Computed values

PBE+U run on Fe2Ru2Cs2O7 (space group P-1) finished: volume = 24.2 Å³ per atom